{"compound": "lithium beryllium silicate", "space_group": "Pc, #7", "method": "DFT (r2SCAN)", "strongest infrared line [cm-1]": 895, "strongest infrared line's intensity [km/mol]": 663, "total infrared intensity [km/mol]": 5331, "highest polar longitudinal frequency [cm-1]": 1068}
{"compound": "MgFeTeO6", "space_group": "P312", "method": "r²SCAN+U and HSE06", "strongest infrared line [cm-1]": 492, "strongest infrared line's intensity [km/mol]": 3067, "total infrared intensity [km/mol]": 6901, "highest polar longitudinal frequency [cm-1]": 725}
{"compound": "MnCrTi(PO4)3", "space_group": "R3c, #161", "method": "r²SCAN+U and HSE06", "strongest infrared line [cm-1]": 927, "strongest infrared line's intensity [km/mol]": 4413, "total infrared intensity [km/mol]": 21293, "highest polar longitudinal frequency [cm-1]": 1281}
{"compound": "SrIrF6", "space_group": "R-3", "method": "r²SCAN and HSE06", "strongest infrared line [cm-1]": 542, "strongest infrared line's intensity [km/mol]": 931, "total infrared intensity [km/mol]": 1849, "highest polar longitudinal frequency [cm-1]": 635}
{"compound": "ZnH4C4O4", "space_group": "C2/c", "method": "DFT (r2SCAN)", "strongest infrared line [cm-1]": 1540, "strongest infrared line's intensity [km/mol]": 1670, "total infrared intensity [km/mol]": 4222, "highest polar longitudinal frequency [cm-1]": 3096}
{"compound": "Cs2Pt3Se4", "space_group": "Fmmm, #69", "method": "r²SCAN+rVV10 and r²SCAN", "strongest infrared line [cm-1]": 207, "strongest infrared line's intensity [km/mol]": 67.2, "total infrared intensity [km/mol]": 291, "highest polar longitudinal frequency [cm-1]": 225}
{"compound": "K2AgF4", "space_group": "Cmce", "method": "PBEsol+U", "strongest infrared line [cm-1]": 387, "strongest infrared line's intensity [km/mol]": 287, "total infrared intensity [km/mol]": 1132, "highest polar longitudinal frequency [cm-1]": 448}
{"compound": "CsLaP4O12", "space_group": "P21", "method": "DFT (r2SCAN)", "strongest infrared line [cm-1]": 935, "strongest infrared line's intensity [km/mol]": 1621, "total infrared intensity [km/mol]": 13095, "highest polar longitudinal frequency [cm-1]": 1341}
{"compound": "Ag3PdF6", "space_group": "P21/c", "method": "r²SCAN and HSE06", "strongest infrared line [cm-1]": 484, "strongest infrared line's intensity [km/mol]": 435, "total infrared intensity [km/mol]": 1885, "highest polar longitudinal frequency [cm-1]": 533}
{"compound": "MgZn4O5", "space_group": "P3m1", "method": "DFT (r2SCAN)", "strongest infrared line [cm-1]": 397, "strongest infrared line's intensity [km/mol]": 1605, "total infrared intensity [km/mol]": 5064, "highest polar longitudinal frequency [cm-1]": 648}
{"compound": "Cd2Si2AsP3", "space_group": "C2, #5", "method": "DFT (r2SCAN)", "strongest infrared line [cm-1]": 475, "strongest infrared line's intensity [km/mol]": 692, "total infrared intensity [km/mol]": 2893, "highest polar longitudinal frequency [cm-1]": 497}
{"compound": "GeAsTe", "space_group": "Pnna, #52", "method": "r²SCAN+rVV10 and r²SCAN", "strongest infrared line [cm-1]": 211, "strongest infrared line's intensity [km/mol]": 51.8, "total infrared intensity [km/mol]": 208, "highest polar longitudinal frequency [cm-1]": 286}
{"compound": "GaSe2", "space_group": "P-1, #2", "method": "r²SCAN+rVV10 and r²SCAN", "strongest infrared line [cm-1]": 190, "strongest infrared line's intensity [km/mol]": 179, "total infrared intensity [km/mol]": 433, "highest polar longitudinal frequency [cm-1]": 309}
{"compound": "Ag3Mg2F7", "space_group": "I4/mmm, #139", "method": "DFT (r2SCAN)", "strongest infrared line [cm-1]": 555, "strongest infrared line's intensity [km/mol]": 676, "total infrared intensity [km/mol]": 2741, "highest polar longitudinal frequency [cm-1]": 600}
{"compound": "fluoborite (Mg3(BO3)F3)", "method": "DFT (r2SCAN)", "strongest infrared line [cm-1]": 1249, "strongest infrared line's intensity [km/mol]": 2002, "total infrared intensity [km/mol]": 4875, "highest polar longitudinal frequency [cm-1]": 1342}
{"compound": "KLa2NbO6", "space_group": "C2/m", "method": "DFT (r2SCAN)", "strongest infrared line [cm-1]": 280, "strongest infrared line's intensity [km/mol]": 872, "total infrared intensity [km/mol]": 8689, "highest polar longitudinal frequency [cm-1]": 839}